| Crystal | Space group | Theory | Formation energy from the elements [eV atom⁻¹] |
|---|---|---|---|
| FeRh4Ge3 | P4/mmm | HSE | -0.49 |